Calculated properties

CoMn$_{4}$Ni$_{4}$Pt in P4/m, +3% biaxial strain in the (001) plane, other dimensions held by HSE06 hybrid DFT (remark: not the ground state) => net spin moment 2.09 μB/atom
tetragonal copper nitroprusside (C$_{5}$CuFeN$_{6}$O), +0.8% biaxial strain in the (110) plane by r2SCAN meta-GGA => net spin moment 0.07 μB/atom